Within hybrid DFT (HSE06), LaCo2GeN (No. 63) (remark: doubtful: the cell isn't fully relaxed) is found to have an enthalpy of formation of -0.61 eV per atom.

WRh5(10-10) surface (No. 189) (slab thickness = 12.2 Å) was studied in DFT (r2SCAN), where its DOS within ~0.2 eV of EF equals 1.230 states/eV per atom.

Within AM05, Ba replacing Sc (BaSc) in AlB2-type ScB2 (sublattice concentration 1/8) is found to have a DOS within ~0.4 eV of EF of 0.371 states/eV per atom.

Within N12-SX, MgCu2SiS2Se2(1 1 0) surface (No. 42) (slab thickness = 8.3 Å) is found to have an electron affinity of 4.06 eV.

Within hybrid DFT (HSE06), Fe2NiAs(1 0 0) surface (No. 139) (slab thickness = 3.5 Å) is found to have a DOS within ~0.2 eV of EF of 0.144 states/eV per atom, a degree of spin polarisation around EF of -3.20 % and a max. atomic spin moment ms of 3.300 μ_B.

Within optPBE-vdW, Sn replacing Ge (SnGe) in Cu2GeTe3 (No. 8) (sublattice concentration 1/5) (remark: doubtful: it includes the strain energy of another functional's geometry) is found to have an energy of substitution of -0.24 eV.

Pb replacing Sn (PbSn) in ZnSnPSb (No. 24) (sublattice concentration 1/8) was studied in r²SCAN+rVV10, where its energy of substitution equals 0.57 eV.

Within HSE03, SrGaSi (I41md) is found to have a DOS within ~0.4 eV of EF of 0.368 states/eV per atom.